We ran DFT (PBEsol) on K3CuS2 (I41/amd) and found that its heat of formation is -0.9 eV atom⁻¹.

When carbon disulfide (CS₂) (Pbcn, #60) (pressure: 2 GPa) is calculated with r²SCAN+D3(BJ), the relative enthalpy ΔH vs. the P42/mnm polymorph is -10.93 meV atom⁻¹.

When HfZr₃Se₆Te₂ (P3m1, #156) (pressure: 1.5 GPa) is calculated with r²SCAN-L, the DOS near EF (about ±0.4 eV) is 0.203 states/eV per atom.

We ran PET-OMat-S (machine-learned potential) on Ti₅WCo₄ (P4/mmm, #123) and found that its Voigt–Reuss–Hill shear modulus is 53.79 GPa, its Hill-averaged Young's modulus is 145.0 GPa, its elastic tensor component C11 is 227.1 GPa, its elastic tensor component C12 is 148.1 GPa, its elastic tensor component C13 is 121.5 GPa and its elastic tensor component C33 is 200.1 GPa.

When Mg₃Se₂S (Pm, #6) is calculated with DFT (r2SCAN), the average volume per atom is 25 A^3/atom.

We ran hybrid DFT (HSE06) on NiAu₄Cu₃ (Pmmm, #47) and found that its calculated band-gap energy is 0.0 eV.

We ran DFT (PBEsol) on MnGa₂Al₆ (P6̄2m, #189) (-1% uniaxial strain parallel to [0001]) and found that its calculated band-gap energy is 0.0 eV.

We ran DFT (r2SCAN) on In₄Ga₂AlP₇ (R3m, #160) (+0.5% uniaxial strain parallel to [11̄00]) and found that its mean strain normal to the load axis is -0.125 %.